monoclinic ScCuCaTe3 (space group P21/m, monoclinic), hole-type charge carriers
functional: r2SCAN with spin–orbit coupling
remark: The undoped crystal's own electrons and holes change the coefficient by 10 μV/K or more up to 10¹⁸ per cm³ at 300 K, up to 10¹⁹ at 600 K and up to 10²⁰ at 900 K, and the second set's often at heavier doping and lower temperature too. Those values, of which some even have their sign reversed, hang on the gap, and on giving electrons and holes the same relaxation time. r2SCAN usually makes a gap too narrow. HSE06 gives these bands a gap of 0.70 eV
maximum PF/τ at 300 K: 4.6 ×10¹⁰ W/(m K² s)
maximum PF/τ at 600 K: 13 ×10¹⁰ W/(m K² s)
maximum PF/τ at 900 K: 21 ×10¹⁰ W/(m K² s)

orthorhombic AgC6F5 (space group Cmcm, orthorhombic)
functional: r2SCAN+rVV10
pressure derivative of the highest mode frequency: 7.9 cm-1/GPa
Grüneisen parameter γi of the highest-wavenumber mode: 0.10
smallest Gruneisen parameter of phonon modes at 50 cm-1 and above: -0.8
volumetric elastic modulus: 20 GPa